Simulation summary

Within HISS, NaAgIn2Te4 (#121) is found to have a mean electron effective mass of 0.14 m_e. a Ni7Al(100) slab (#139) (5.2 Å film) was studied in DFT (r2SCAN), where its surface energy equals 2.52 J/m2. Within hybrid DFT (HSE06), an ordered Mg0.4Cd0.6S0.8Se0.2(010) slab (#44) (8.2 Å film) is found to have an electron affinity of 3.62 eV. The (10-10) surface of Ti3Mo3Al2 (R32) (10.2 Å film) was studied in TM, where its density of states within about 0.2 eV of the Fermi level equals 1.043 states/eV per atom. Ge_C (site 3 of 3) in KHgC3N3S3 (#11) (1 in 12) was studied in r2SCAN+rVV10 (remark: doubtful: the cell isn't fully relaxed), where its calculated widest gap near the Fermi level equals 1.634 eV and its calculated gap between filled and empty levels equals 1.634 eV. ZrTiIr (#12) was studied in DFT (PBEsol) (remark: doubtful: it relaxed to a cell whose proportions differ from the given one's by over 8%), where its density of states within about 0.4 eV of the Fermi level equals 0.799 states/eV per atom. Au substituting for Zn (next to 9 Ni and 3 Zn) in Ni3Zn4 (P63/m) (1 in 16) was studied in DFT (PBEsol), where its density of states within about 0.4 eV of the Fermi level equals 0.608 states/eV per atom. a LaAu4AgGa2(11-20) slab (#166) (11.1 Å film) was studied in HSEsol, where its calculated band gap equals 0.00 eV.